At the r2SCAN level, an O atom (bonded to 3 In and 1 Zn; 3.08 Å from the defect) at interstitial H (charge -1; as H on metal; nearest metals In at 1.8 Å, In at 2.0 Å, Ga at 3.0 Å, Ga at 3.0 Å and In at 3.1 Å) in amorphous InGaZnO4 (remark: such values missed their lab check; a learned potential made the glass; usually not the lowest form at this charge; includes a lasting rearrangement of the glass) shows a quadrupole coupling C_Q of ¹⁷O of -1.84 MHz and a field-gradient asymmetry η of 0.55. According to r2SCAN with semicore states, an O atom (bonded to 3 In and 1 Zn at 1.96 to 2.22 Å) in amorphous In-Ga-Zn oxide (In:Ga:Zn = 4:1:1) (defect-free, quenched sample 2) (remark: such values missed their lab check; a learned potential made the glass) has a quadrupole coupling C_Q of ¹⁷O of 1.79 MHz. According to HSE06 on r2SCAN geometries, an O atom (bonded to 1 In and 2 Ga; 1.68 Å from the defect) at interstitial H (charge +1; as a hydroxyl; nearest metals Zn at 2.3 Å, Zn at 2.4 Å, In at 2.7 Å, In at 2.8 Å and Ga at 2.9 Å) in amorphous multicomponent oxide with In, Ga and Zn cations in a mole ratio of 4:2:3 (remark: such values missed their lab check; a learned potential made the glass; the structure isn't a minimum in HSE06; includes a lasting rearrangement of the glass) has a quadrupole coupling C_Q of ¹⁷O of -4.36 MHz. At the r2SCAN level, an O atom (bonded to 1 In, 1 Ga and 2 Zn at 1.85 to 2.32 Å) in amorphous multicomponent oxide with In, Ga and Zn cations in a mole ratio of 1:1:2 (pristine, quenched model 4) (remark: such values missed their lab check; a learned potential made the glass; the sign means little, as η is near 1) shows a quadrupole coupling C_Q of ¹⁷O of -2.98 MHz and a field-gradient asymmetry η of 0.97. According to HSE06 on r2SCAN geometries, an O atom (bonded to 4 In; 3.12 Å from the defect) at interstitial H (charge -1; as a hydroxyl; nearest metals In at 2.5 Å, Zn at 2.7 Å, In at 2.7 Å, In at 2.8 Å and Zn at 3.1 Å) in amorphous In-Ga-Zn oxide (In:Ga:Zn = 3:1:1) (remark: such values missed their lab check; a learned potential made the glass; it may ionize in a larger cell; metals trap two of the electrons, and in HSE06 such forms are almost never as stable as charge +1) has a quadrupole coupling C_Q of ¹⁷O of 3.33 MHz. At the r2SCAN level, an O atom (bonded to 1 In and 2 Ga; 3.65 Å from the defect) at an O vacancy holding one H (charge -1; as H on metal; the missing O was bonded to 4 In; nearest metals In at 2.1 Å, In at 2.3 Å, In at 2.3 Å, In at 2.6 Å and Ga at 3.1 Å) in amorphous In-Ga oxide (In:Ga = 1:1) (remark: such values missed their lab check; a learned potential made the glass; it may ionize in a larger cell; metals trap two of the electrons, and in HSE06 such forms are almost never as stable as charge +1) shows a quadrupole coupling C_Q of ¹⁷O of 3.40 MHz and a field-gradient asymmetry η of 0.59. According to HSE06 on r2SCAN geometries, an O atom (bonded to 4 In; 3.78 Å from the defect) at an O vacancy holding one H (charge -1; as H on metal; the missing O was bonded to 3 In; nearest metals In at 2.1 Å, In at 2.4 Å, In at 2.5 Å, In at 3.2 Å and In at 3.6 Å) in a-In2O3 (remark: such values missed their lab check; a learned potential made the glass; it may ionize in a larger cell; metals trap two of the electrons, and in HSE06 such forms are almost never as stable as charge +1; includes a lasting rearrangement of the glass) has a quadrupole coupling C_Q of ¹⁷O of -1.52 MHz.